First-principles data

CaY₂Au₂CuIn₃(110) (Amm2), thickness t = 5.4 Å by DFT-LDA -> electron work function 3.2 eV
LaBi₃, (100) surface slab, t_film ≈ 9 Å, surface ∥ parent {110}_tet by HSE06 hybrid DFT -> electron work function 3.6 eV